Sc2Co3Si (P63/mmc), In substituting for Si, 1 in 6
functional: r2SCAN+rVV10
density of states within about 0.4 eV of the Fermi energy: 0.961 states/eV per atom